Calculated properties

compound	case	functional	remark	result
amorphous SiO2 with 4.1 F per nm²	etch step (*O)3SiF + HCl(g) → (*O)2SiClF + *OH (HCl breaking the Si-O back bond), at the Si that starts bonded to F at 1.56, O at 1.61, O at 1.62 and O at 1.64 Å, whose 1.64 Å bond breaks, 1.45 nm² cell	RPBE//r2SCAN+rVV10	not checked against measurements; one patch of a glass that a learned potential made; one site of one small amorphous model; the surface is metastable, as it has a lower form	adsorption energy before reaction (negative if bound) 0.10 eV; reaction energy (from the separated reactants to the product) -0.70 eV; reaction energy (from the separated reactants to the product, at the best site found) -0.70 eV
fluorinated bixbyite In2O3(111), with 3.4 F per nm²	ligand transfer F* + SiCl3(CH3) → Cl* + SiFCl2(CH3), which hands Cl to a top In atom (originally bonded to 3 O and 3 F), 1.78 nm² cell	ωB97M-V//r2SCAN+rVV10	not checked against measurements; the reagent may bind far more strongly at the surface's O	adsorption energy before reaction (negative if bound) -0.53 eV
Ge(100)-(2×1) with each dimer carrying SH on one atom and H on the other, SH always on the same side of the row	reaction S-H* + InMe3 → S-InMe2* + CH4 (first ligand exchange), 1.28 nm² cell	r2SCAN+rVV10	not checked against measurements	adsorption energy before reaction (negative if bound) -0.74 eV; reaction energy (from the separated reactants to the separated products) -2.17 eV; reaction energy (from the separated reactants to the adsorbed products, before desorption) -2.33 eV; desorption energy of the gaseous product 0.16 eV
Si(110), with one H on each top Si atom	etch step F2(g) → F (on the site's neighbour Si) + F (on the site's own Si), with the surface's Si-Si parted (the first reaction of F2 near the Si-Si back bond of (*Si)(*SiH)SiF2; once the site has reacted with 1 HF), 1.25 nm² cell	HSE06-D3(BJ)//r2SCAN+rVV10 with a ωB97M-V cluster correction	not checked against measurements; its electronic state is in doubt	adsorption energy before reaction (negative if bound) -0.08 eV
β-Si3N4(0001) terminated with 6.0 NH2 and 6.0 NH groups per nm²	reaction N-H* + SnCl4 → N-SnCl3* + HCl (first ligand exchange), 1.50 nm² cell	RPBE//r2SCAN+rVV10	not checked against measurements	adsorption energy before reaction (negative if bound) 0.09 eV; reaction energy (from the separated reactants to the separated products) 0.74 eV; reaction energy (from the separated reactants to the adsorbed products, before desorption) 1.22 eV; desorption energy of the gaseous product -0.48 eV
uncovered amorphous HfO2 surface	etch step *HfBr3 + HBr(g) → *HfBr3-Br + H (on 1 O), where Br is shared with Hf and Hf (HBr splitting its H-Br bond; once the site has reacted with 3 HBr), 1.19 nm² cell	r2SCAN+rVV10	not checked against measurements; one patch of a glass that a learned potential made	adsorption energy before reaction (negative if bound) -0.32 eV
hydroxylated α-Al2O3(0001), with 15.3 bridging OH per nm²	reaction O-H* + Si(NCO)4 → O-Si(NCO)3* + HNCO (first ligand exchange), 1.37 nm² cell	r2SCAN+rVV10	not checked against measurements	adsorption energy before reaction (negative if bound) -0.99 eV; reaction energy (from the separated reactants to the separated products) -0.67 eV; reaction energy (from the separated reactants to the separated products, at the best site found) -1.14 eV; reaction energy (from the separated reactants to the adsorbed products, before desorption) -1.36 eV; desorption energy of the gaseous product 0.69 eV
bare AlAs(001)-c(4×4) (β structure)	reaction AsH2C(CH3)3(g) → AsHC(CH3)3* + H* (dissociative adsorption) at the two atoms of one dimer (bare As and bare As), the dimer is the middle one of its block, 1.28 nm² cell	r2SCAN+rVV10	not checked against measurements	adsorption energy before reaction (negative if bound) -0.50 eV; reaction energy (from the separated reactants to the product, at the best site found) -0.73 eV